| compound | symmetry | theory | remark | result |
|---|---|---|---|---|
| HfRu/a-HfSiO4 stack | - | DFT-r2SCAN | a learned potential made the glass; this method failed a lab check: effective work function on HfO₂ | EWF 4.29 eV |
| B1 MgO(100) grown on trigonal MgBe2N2(10-11) | - | r²SCAN+rVV10 with HSE06 band edges | - | VBO (MgO − MgBe2N2) -2.36 eV; CBO (MgO − MgBe2N2) -1.09 eV |
| cubic GaSb(110) grown on trigonal MgAl2C2(0001) | - | r²SCAN+rVV10 with HSE06 band edges | - | VBO (GaSb − MgAl2C2) 0.917 eV; CBO (GaSb − MgAl2C2) -0.995 eV |
| orthorhombic Co1 Si1 Zr1 | Pnma, no. 62 | DFT-r2SCAN | - | atomic volume 14.8 Å^3/atom |
| Ir/Ga2AsP(110) | - | r²SCAN with HSE06 band edges | this method failed a lab check: a barrier's change between two contacts on one III–V crystal; this method failed a lab check: a barrier's change between two nitrides or other such compounds on Si or Ge | Schottky barrier height for electrons 1.19 eV; Schottky barrier height for holes 0.613 eV |
| tetragonal Hf2 Os1 Zn1 | P4/mmm, no. 123 | DFT-r2SCAN | - | bulk elastic modulus 171 GPa |
| tetragonal InGaSb2(001) [zincblende (100)]/cubic Ge(100) | - | r²SCAN+rVV10 | - | interface separation energy 1.23 J/m²; shortest nearest-neighbour distance across the interface 2.43 angstrom; interface dipole barrier -0.215 eV |
| Fm-3m LiF(100) on Pm-3m KMnF3(100) | - | r²SCAN+rVV10 with HSE06 band edges | - | VBO (LiF − KMnF3) -3.39 eV; CBO (LiF − KMnF3) 3.38 eV |
| face-centered cubic Rh(110) on a hexagonal BN(0001) substrate | - | r²SCAN+rVV10 with HSE06 band edges | this method failed a lab check: a barrier's change between two metals on one substrate | Schottky barrier height for electrons 2.51 eV; Schottky barrier height for holes 3.01 eV |
| Pm-3m YMg(100) on Fddd TiSi2(111) | - | r²SCAN+rVV10 | - | interface separation energy 3.03 J/m²; shortest nearest-neighbour distance across the interface 2.67 angstrom; contact potential difference -1.57 eV |
| cubic KBr(100)/rhombohedral KNdTe2(10-14) | - | r²SCAN+rVV10 | - | interface separation energy 0.490 J/m²; shortest nearest-neighbour distance across the interface 3.19 angstrom; interface dipole barrier -1.21 eV |
| body-centered cubic V(111)/orthorhombic PtSi(101) | - | r²SCAN+rVV10 | - | interface separation energy 4.76 J/m²; shortest nearest-neighbour distance across the interface 2.39 angstrom; contact potential difference -1.47 eV |